When CHOH/Rh(211) is calculated with r²SCAN+rVV10//rev-vdW-DF2 (remark: the same calculation in rev-vdW-DF2 missed its lab check; some starts fell apart, so it may be short-lived; the slab's lower magnetic state isn't used), the formation energy relative to CH4(g), H2O(g) and H2(g) is 0.80 eV.

When substitutional F at the O site in a-InGaZnO with In:Ga:Zn = 1:2:1 (on the site of the oxygen atom that had bonds of 1.83, 2.06 and 2.19 Å to Ga, In and Zn, EF at the bottom of the conduction band, with respect to ½F2 and ½O2) is calculated with HISS (remark: a learned potential made the glass; not checked against measurements; one site in one model; may include the glass's own relaxation), the E_f (q = +1) is -0.88 eV.

We ran optB88-vdW//rev-vdW-DF2 on AlHF* on Al/Ir-terminated IrAl(110) (remark: the same calculation in rev-vdW-DF2 missed its lab check; a bond is so stretched that an adsorbate may be little more than its pieces) and found that its formation energy with respect to solid Al and gas-phase HF is -3.67 eV.

We ran RPBE//rev-vdW-DF2 on CH3NC surface species on a RuAl(100) slab with aluminum termination (remark: the same calculation in rev-vdW-DF2 missed its lab check) and found that its formation energy relative to CH4(g), NH3(g) and H2(g) is 3.59 eV.

When O interstitial in amorphous InGaZnO4 (cooling rate 3 K/ps) (at a site where it rests at charge 0 as a peroxide ion, with O bonded to Ga at 2.04 Å, Zn at 2.13 Å, In at 2.27 Å, and O bonded to In at 2.16 Å, In at 2.20 Å, Fermi level at the conduction band minimum, against ½O2) is calculated with HISS (remark: a learned potential made the glass; not checked against measurements, and a related check on crystals missed; one site in one model), the E_f (q = -2) is -1.85 eV.

We ran r²SCAN+rVV10//rev-vdW-DF2 on cyclo[C(CHCH3)CHCH(O)CHCH] adsorbed on Ru(10-11) (remark: the same calculation in rev-vdW-DF2 missed its lab check) and found that its formation energy relative to CH4(g), H2O(g) and H2(g) is 5.40 eV.

When Mo(321) with adsorbed cyclo-C(CHCH)CHCHCHCHCH is calculated with rev-vdW-DF2 (remark: this method missed its lab check), the ΔEf [CH4(g)/H2(g) reference] is 5.51 eV.

We ran RPBE//rev-vdW-DF2 on adsorbed CH3CNCH3 on Al-terminated θ-CuAl2(001) (remark: the same calculation in rev-vdW-DF2 missed its lab check) and found that its formation energy relative to CH4(g), NH3(g) and H2(g) is 3.38 eV.

We ran RPBE//rev-vdW-DF2 on cyclo[CCCHCHCH] adsorbed on Al/Sc-terminated Al3Sc(111) precovered with 13.8 Al per nm² (1.16 nm² cell) (remark: the same calculation in rev-vdW-DF2 missed its lab check on clean surfaces; the surface itself rearranges; an adsorbed state may be short-lived) and found that its ΔEf [CH4(g)/H2(g) reference] is 7.13 eV and its change in adsorption energy relative to the clean surface (positive = weaker binding) is 0.36 eV.

When SiFI2 on Si-terminated tetragonal MoSi2(112) is calculated with optB88-vdW//rev-vdW-DF2 (remark: the same calculation in rev-vdW-DF2 missed its lab check), the E_form using HF, SiH4, HI and H2 gases as references is -3.97 eV.

We ran optB88-vdW//rev-vdW-DF2 on NH* on Si-terminated IrSi(011) (setting with b < a < c) (remark: the same calculation in rev-vdW-DF2 missed its lab check) and found that its ΔEf [NH3(g)/H2(g) reference] is 0.52 eV.

When CH3N(C)CH2CNCH/Co(0001) is calculated with r²SCAN+rVV10//rev-vdW-DF2 (remark: the same calculation in rev-vdW-DF2 missed its lab check; its magnetic state may differ from rev-vdW-DF2's), the formation energy relative to CH4(g), NH3(g) and H2(g) is 7.69 eV.

When missing O atom near the interface of amorphous Al2O3 with amorphous In3GaZn2O8 (with the Fermi level at the a-In3GaZn2O8 VBM and O2 molecules as reference state, 1.1 Å into a-In3GaZn2O8 from interface 1, bonds to 1 gallium, 1 indium and 1 zinc) is calculated with HISS (remark: one site in one model; a lower structure may be missing; not checked against measurements), the E_f (q = +2) is -3.27 eV.

We ran HISS on interstitial O in amorphous Ga-Zn oxide (Ga:Zn = 2:1) (at a site where it rests at charge 0 as a peroxide ion, with O bonded to Ga at 1.89 Å, Ga at 2.00 Å, Zn at 2.45 Å, and O bonded to Zn at 1.97 Å, Ga at 2.07 Å, Fermi level at the conduction band minimum, against ½O2) (remark: a learned potential made the glass; not checked against measurements, and a related check on crystals missed; one site in one model) and found that its E_f (q = 0) is 1.07 eV and its E_f (q = -2) is -2.55 eV.

We ran r²SCAN+rVV10//rev-vdW-DF2 on CH3C surface species on an Al3Ta(110) slab with aluminum termination (remark: the same calculation in rev-vdW-DF2 missed its lab check) and found that its ΔEf [CH4(g)/H2(g) reference] is 2.35 eV.

We ran RPBE//rev-vdW-DF2 on c-[CH(SiH2)CHCHCHCH] adsorbed on NbSi2(10-12) with Si termination (remark: the same calculation in rev-vdW-DF2 missed its lab check) and found that its formation energy relative to SiH4(g), CH4(g) and H2(g) is 6.11 eV.